{"compound": "amorphous In-Ga oxide (In:Ga = 2:1)", "system": "O atom (of a hydroxyl; neighbours In at 2.11 Å (which has 5 O), Ga at 2.18 Å (5 O), In at 2.29 Å (5 O); H at 0.978 Å; 0.98 Å from the defect) at interstitial H (charge -1; as a hydroxyl; nearest metals Ga at 2.5 Å, In at 2.6 Å, In at 2.7 Å, Ga at 2.8 Å and In at 3.5 Å)", "method": "LAK on r2SCAN geometries", "remark": "such values missed their lab check; a learned potential made the glass; it may ionize in a larger cell; metals trap two of the electrons, and in HSE06 such forms are almost never as stable as charge +1", "C_Q(¹⁷O) [MHz]": -6.23, "ηQ": 0.60}
{"compound": "a-In–Ga–Zn–O with cation ratio In:Ga:Zn = 2:1:1", "system": "O atom (bonded to 2 In and 2 Zn; 3.11 Å from the defect) at an O vacancy with one H 2.6 Å away (charge -1; as H on metal; the missing O was bonded to 2 In and 2 Zn; the metals nearest to the vacant site are Zn at 1.6 Å, In at 1.9 Å, In at 2.1 Å, Zn at 2.5 Å and Zn at 3.5 Å)", "method": "DFT-r2SCAN", "remark": "not checked against measurements; a learned potential made the glass; metals trap two of the electrons, and in HSE06 such forms are almost never as stable as charge +1; without the cell's charged background, about 0.2 eV higher per unit of positive charge; with the core hole its sign may differ", "O 1s binding energy shift without final-state effects, relative to the O average in the defect-free film [eV]": 0.25, "O 1s binding energy shift without final-state effects, relative to the same atom in the absence of the defect [eV]": -0.07}
{"compound": "GaAl3P4", "space_group": "P-43m", "system": "I on P's site, an ordered alloy", "method": "DD-RSH-CAM", "remark": "this charge state isn't settled", "shortest I–Al bond length, q = +2 [Å]": 2.75, "displacement of I from the lattice site in charge state +2 [Å]": 0.01, "shortest I–Al bond length, q = +1 [Å]": 2.73, "displacement of I from the lattice site in charge state +1 [Å]": 0.02, "shortest I–Al bond length, q = 0 [Å]": 2.71, "displacement of I from the lattice site in charge state 0 [Å]": 0.11}
{"compound": "germanium", "system": "Fe interstitial, at the measured lattice, charge +1, spin 3/2, about C3v symmetry, nucleus: Ge with 4 Ge at 2.44 to 2.45 Å, 4.75 Å from the atom with the most spin, mean of 3 alike", "method": "PBEsol on HSE06 geometries", "remark": "the isotropic part lacks core polarization", "a_iso(⁷³Ge) [MHz]": -1.84, "b(⁷³Ge) (hyperfine tensor with A∥ = a + 2b) [MHz]": -0.20}
{"compound": "Zr-substituted perovskite PbTiO3 (6 Zr on Ti sites per 8 formula units)", "system": "one special quasirandom structure, stress-free, monoclinic Cc", "method": "DFT-PBEsol", "remark": "not checked against measurements", "min. optical phonon freq. at Γ (40 atoms/cell, no NAC) [1/cm]": 35, "highest Γ-point optical phonon frequency (40-atom cell, without LO-TO splitting) [1/cm]": 780}
{"compound": "amorphous W2C with one W atom replaced by P", "system": "site average", "method": "RPBE on r2SCAN geometries", "remark": "not checked against measurements; a learned potential made the glass", "substitutional defect formation energy (bulk P and bulk W reservoirs) [eV]": 0.62}
{"compound": "ScAl", "space_group": "Pm-3m", "system": "free-standing 0.95 nm thick (110) film, 4 atomic layers", "method": "RPBE on rescaled r2SCAN geometries", "electronic density of states at the Fermi energy, N(EF) [states/(eV atom)]": 0.626}
{"compound": "ordered Hf0.5Zr0.5O2", "space_group": "Pc, No. 7", "system": "Ga incorporated on the Hf sublattice neighboring an O monovacancy, polar orthorhombic phase, Hf and Zr in alternate (001) planes, charge +2, spin 1/2, on the O site with 2 Hf and 1 Zr at a mean 2.11 Å, about C1 symmetry, nucleus: Ga with 5 O at 1.88 to 2.12 Å, part of the defect, 2.01 Å from the atom with the most spin", "method": "r2SCAN on HSE06 geometries", "remark": "the isotropic part lacks core polarization; in a test radical the isotropic part was over 25% off the all-electron value", "⁶⁹Ga isotropic hyperfine coupling [MHz]": -65.6, "anisotropic part (A∥ − a_iso)/2 of the ⁶⁹Ga hyperfine interaction [MHz]": -1.24}
{"compound": "reaction IrF6* → IrF5* + F* on Si-terminated IrSi(011) (axes b < a < c) precovered with 3.8 N(CH3)2 per nm²", "system": "1.57 nm² surface supercell", "method": "harmonic transition-state theory on optB88-vdW//rev-vdW-DF2", "remark": "the same calculation in rev-vdW-DF2 missed its lab check on clean surfaces' barriers; the layer rearranges into a higher form than its reference, and a lower one may exist; may be too fast, as any rise to the separated fragments isn't counted", "decadic logarithm of the forward rate coefficient in s⁻¹ at 200 °C": 7.9, "decadic logarithm of the forward rate coefficient in s⁻¹ at 300 °C": 8.7, "decadic logarithm of the forward rate coefficient in s⁻¹ at 400 °C": 9.2}
{"compound": "amorphous gallium zinc oxide with an atomic Ga:Zn ratio of 1:5", "system": "Zn atom (bonded to 4 O at 1.94 to 2.04 Å), melt-quench model no. 5, without defects", "method": "DFT-r2SCAN", "remark": "such values missed their lab check; a learned potential made the glass", "electric quadrupole interaction constant C_Q(⁶⁷Zn) [MHz]": 20.6, "ηQ": 0.19}
{"compound": "sinoite (disilicon dinitride oxide)", "system": "F incorporated on the O sublattice neighboring F incorporated on the O sublattice, charge -1, spin 1/2, about Cs symmetry, nucleus: F with 2 Si at 1.89 to 1.92 Å, part of the defect, 1.89 Å from the atom with the most spin", "method": "DFT-HSE06", "remark": "this charge is never the stable one; in a test radical the isotropic part was over 25% off the all-electron value", "Fermi contact hyperfine constant for ¹⁹F [MHz]": 447, "anisotropic ¹⁹F hyperfine constant b (A∥ = a + 2b) [MHz]": 155}
{"compound": "dissociative ionization of gaseous TaCl4(NiPr2) to TaCl4⁺ + NiPr2 + 2e⁻ by electron impact", "method": "r2SCAN-D4//ωB97X-D3(BJ)", "remark": "not checked against measurements", "thermodynamic energy threshold E_thr at 0 K [eV]": 10.16}
{"compound": "amorphous indium gallium oxide with an atomic In:Ga ratio of 3:1", "system": "O atom (bonded to 4 In at 2.11 to 2.23 Å), melt-quench model no. 6, without defects", "method": "HSE06 on r2SCAN geometries", "remark": "such values missed their lab check; a learned potential made the glass", "C_Q(¹⁷O) [MHz]": 2.58}
{"compound": "a-In–Ga–Zn–O with cation ratio In:Ga:Zn = 1:4:1", "system": "Ga atom (bonded to 4 O; 3.23 Å from the defect) at interstitial H (charge -1; as H on metal; nearest metals In at 1.8 Å, In at 3.0 Å, Ga at 3.1 Å, Ga at 3.2 Å and Ga at 3.2 Å)", "method": "DFT-r2SCAN", "remark": "such values missed their lab check; a learned potential made the glass; usually not the lowest form at this charge; includes a lasting rearrangement of the glass", "C_Q(⁷¹Ga) [MHz]": 23.3, "ηQ": 0.52}
{"compound": "clean Al(111) surface", "system": "surface Al atom (bonded to 10 Al, and to Zn of the adsorbate; 2.3 Å below the adsorbate-free surface's top heavy atom) beside the adsorbed product of the step ZnEt* → Zn* + Et* (earlier: ZnEt2 dissociates at its bond to Et), surface concentration Γ = 0.91 nm⁻²", "method": "RPBE ΔSCF on r2SCAN+rVV10 geometries", "remark": "its lab check passed, but had no case like this; the product may have lower forms", "Al 2p3/2 BE (vs. EF, one-point calibration to experiment) [eV]": 72.63, "EB(Al 2p3/2) − EB(substrate Al 2p3/2) [eV]": -0.02}
{"compound": "H2O* + I* -> HI* + OH* on Co/Si-terminated CoSi2 (110)", "method": "harmonic transition-state theory on optB88-vdW//rev-vdW-DF2", "remark": "the same calculation in rev-vdW-DF2 missed its lab check on barriers", "log10 of the forward rate constant in s⁻¹ at 200 °C, per site at unit coverages": 7.2, "log10 of the forward rate constant in s⁻¹ at 300 °C, per site at unit coverages": 8.0, "log10 of the forward rate constant in s⁻¹ at 400 °C, per site at unit coverages": 8.5, "log₁₀(k_−1/s⁻¹), reverse step, per site with θ = 1 for each reacting adsorbate, T = 300 °C": 10.9}
{"compound": "hexagonal carborundum", "space_group": "P63mc, No. 186", "system": "primary knock-on carbon atom, 4H, one of the inequivalent sites, 4 bonds to Si, 192-atom cell, T = 0 K, recoil ~3° off [0001], 68° off the vector to a bonded neighbor, impact parameter b = 0.2 Å for Si lying 3.1 Å ahead, E_PKA = 97.2 eV, single run", "method": "r2SCAN molecular dynamics", "ΔE_pot at 2.28 fs (relative to the pristine crystal) [eV]": 4.80, "ΔE_pot at 3.15 fs (relative to the pristine crystal) [eV]": 7.71, "ΔE_pot at 4.93 fs (relative to the pristine crystal) [eV]": 21.07, "ΔE_pot at 7.28 fs (relative to the pristine crystal) [eV]": 66.26, "ΔE_pot at 10.55 fs (relative to the pristine crystal) [eV]": 24.76, "ΔE_pot at 16.06 fs (relative to the pristine crystal) [eV]": 27.97}
{"compound": "dissociative ionization of gaseous Cr(CO)5(N2) to Cr(CO)4(N2)⁺ + CO + 2e⁻ by electron impact", "method": "B2GP-PLYP-D3(BJ)//ωB97X-D3(BJ)", "remark": "this method's mean absolute error is over its lab check's limit; the double hybrid and the other functionals disagree; a ground state's spin is unsure; spin-contaminated", "thermodynamic energy threshold E_thr at 0 K [eV]": 10.70}
{"compound": "gas-phase dissociative electron attachment e⁻ + SnF(hmds) → Sn(hmds)⁻ + F", "system": "hmds: bis(trimethylsilyl)amido", "method": "B2GP-PLYP-D3(BJ)//ωB97X-D3(BJ)", "remark": "not checked against measurements", "thermodynamic energy threshold E_thr at 0 K [eV]": 4.18}
{"compound": "amorphous HfO2 with 6.7 F per nm²", "system": "Si atom (bonded to N and 3 C; one of 2 alike) of intact adsorbed SiMe3(NHSiMe3), coverage 0.84 per nm²", "method": "r2SCAN on r2SCAN+rVV10 geometries", "remark": "one small patch, and a learned potential made the glass; the surface is metastable, as it has a lower form", "ground-state QTAIM charge of Si [e]": 2.85, "Bader charge of Si with the core hole (hole charge included) [e]": 1.98, "core-hole-induced increase in the adsorbate's Bader electron count (overestimates CT)": 0.08, "range (max − min) of Si 2p3/2 shifts over like atoms in the initial-state approximation [eV]": 0.27}
{"compound": "MoO2I2* → MoOI2* + O* on Mo(110) precovered with 10.7 H/nm²", "system": "1.12 nm² surface supercell", "method": "r2SCAN+rVV10//rev-vdW-DF2", "remark": "the same calculation in rev-vdW-DF2 missed its lab check on clean surfaces' barriers", "apparent activation energy relative to the gas-phase reactant [eV]": -4.86, "difference in gas-referenced transition-state energy between the covered and clean surfaces (covered − clean) [eV]": 1.69}
{"compound": "reconstructed hydroxylated tetragonal SrTiO3(001) with SrO termination, μ2-OH bridging two Sr plus lattice OH, after substitution of 5.0 OH/nm² by F", "system": "surface unit cell of 1.21 nm²", "method": "RPBE//r2SCAN+rVV10", "shift of the vacuum level from the unmodified surface, relative to the potential deep in the slab [eV]": 1.28}
{"compound": "Mg on Ga's site near the interface of Al2O3 on GaN(0001)", "system": "0.6 Å into the GaN from interface 1, the Ga face, (0001), of GaN against Al2O3", "method": "HISS", "remark": "one site in one model; involves a charge at which the stack's own anions bond to each other; the same calculation in HSE06 missed its lab check", "ε(+1/0) − E_VBM, GaN [eV]": 0.74}
{"compound": "gaseous SnMeCl", "system": "name: chloro(methyl)tin", "method": "binary-encounter-Bethe (BEB) theory on G0W0 levels//ωB97X-D3(BJ)", "remark": "this method missed its lab check", "peak total electron-impact ionisation cross-section [Å²]": 11.5}